{"compound": "Rb2U3IrO12", "space_group": "R-3m", "method": "r²SCAN", "average Bader volume of Rb [Å^3]": 31.8, "average Bader volume of U [Å^3]": 14.4, "average Bader volume of Ir [Å^3]": 11.9, "average Bader volume of O [Å^3]": 16.5}
{"compound": "C6O10N10F2", "space_group": "P21/c", "method": "r2SCAN+rVV10", "average Bader volume of C [Å^3]": 6.1, "average Bader volume of O [Å^3]": 15.5, "average Bader volume of N [Å^3]": 11.0, "average Bader volume of F [Å^3]": 13.6}
{"compound": "RbSr(CO3)F", "space_group": "P-6m2, hexagonal", "method": "r²SCAN", "average Bader volume of Rb [Å^3]": 25.4, "average Bader volume of Sr [Å^3]": 16.6, "average Bader volume of C [Å^3]": 3.5, "average Bader volume of O [Å^3]": 16.1, "average Bader volume of F [Å^3]": 18.6}
{"compound": "Cs2TlVSe4", "space_group": "I-42m", "method": "r2SCAN+rVV10", "average Bader volume of Cs [Å^3]": 36.5, "average Bader volume of Tl [Å^3]": 33.5, "average Bader volume of V [Å^3]": 11.1, "average Bader volume of Se [Å^3]": 39.6}